1. transition state for P diffusion into Pd(111), between the most stable adsorbed and absorbed (≤ 2.15 Å deep) states of P, at 1.7 atoms/nm²: rev-vdW-DF2 z(P) − z(top atoms of clean surface) 1.12 Å, shortest P–Pd distance 2.12 Å, q$_{Bader}$(P) 0.45 e